* hafnon (HfSiO4), fluorine substitutional on oxygen neighboring a nitrogen substitutional on oxygen (FO–NO), charge +1, spin 1/2, about Cs symmetry, nucleus: Hf with 6 O at 2.05 to 2.24 Å, 1 N at 2.19 Å and 1 F at 2.61 Å, 2.19 Å from the atom with the most spin: DD-PBE0 on HSE06 geometries (remark: the isotropic part lacks core polarization) isotropic hyperfine coupling constant of ¹⁷⁷Hf -24.5 MHz, dipolar ¹⁷⁷Hf hyperfine coupling constant T (A∥ = a_iso + 2T) -1.32 MHz
* monoclinic HfO2 (P21/c), Ca on Hf's site next to F on O's site, charge 0, spin 1/2, on the O site with 3 Hf at a mean 2.08 Å, about C1 symmetry, nucleus: Hf with 7 O at 1.98 to 2.30 Å, 2.12 Å from the atom with the most spin: DD-PBE0 on HSE06 geometries (remark: this charge is never the stable one; the isotropic part lacks core polarization) isotropic hyperfine coupling constant of ¹⁷⁷Hf -22.6 MHz, dipolar ¹⁷⁷Hf hyperfine coupling constant T (A∥ = a_iso + 2T) 1.82 MHz
* ordered Hf0.5Zr0.5O2 (Pc), aluminum substitutional on hafnium neighboring a carbon substitutional on oxygen (AlHf–CO), polar orthorhombic phase, Hf and Zr in alternate (001) planes, charge 0, spin 1/2, on the O site with 2 Hf and 1 Zr at a mean 2.11 Å, about C1 symmetry, nucleus: Hf with 7 O at 2.09 to 2.28 Å, 3.11 Å from the atom with the most spin: PBEsol on HSE06 geometries (remark: the isotropic part lacks core polarization) isotropic hyperfine coupling constant of ¹⁷⁷Hf 27.1 MHz, dipolar ¹⁷⁷Hf hyperfine coupling constant T (A∥ = a_iso + 2T) 1.36 MHz
* alpha-quartz GeO2 (P3121), Hf on Ge's site next to Hf on Ge's site, charge +1, spin 1/2, about C1 symmetry, nucleus: Hf with 4 O at 1.91 to 2.09 Å, part of the defect, 2.09 Å from the atom with the most spin: HSE06 (remark: a lower, rearranged state exists; the isotropic part lacks core polarization) isotropic hyperfine coupling constant of ¹⁷⁷Hf -24.8 MHz, dipolar ¹⁷⁷Hf hyperfine coupling constant T (A∥ = a_iso + 2T) 3.96 MHz